Calculated properties

compound & space group & method & remark & calculated onset above band gap [eV] & onset of direct absorption at 10 per μm [eV] & direct absorption at 589 nm [per μm] & efficiency of an ideal solar cell 0.5 μm thick by direct absorption [%] \\
\hline
Ge$_2$Sb$_2$Se$_5$ & P-3m1 & r²SCAN+rVV10 shifted to the HSE06 gap & - & 0.35 & 1.21 & 80 & 10.9 \\
Sr$_3$Nd$_2$UAs$_6$ & C2/m & r²SCAN+rVV10 shifted to the HSE06 gap & 4f levels left out & 0.05 & 1.58 & 40 & 30.8 \\
Cs$_2$K$_2$HgBi$_2$ & R-3m & r²SCAN shifted to the HSE06 gap + SOC & - & 0.65 & 2.04 & 12 & 12.0 \\
Cs$_2$NpSnTe$_4$ & P2/m & r²SCAN+rVV10 shifted to the HSE06 gap & - & 0.00 & 2.41 & 8.8 & 16.0 \\